compound & space group & functional & result \\
\hline
Ca4Pd5Sc & P4/mmm, no. 123 & DFT (r2SCAN) & elastic stiffness C11 97.7 GPa; elastic stiffness C12 60.2 GPa; elastic stiffness C13 47.9 GPa; elastic stiffness C33 107 GPa; elastic stiffness C44 28.1 GPa; elastic stiffness C66 29.4 GPa \\
Ba2BiNbO6 & C2/m, no. 12 & DFT (r2SCAN) & elastic stiffness C46 -2.1 GPa \\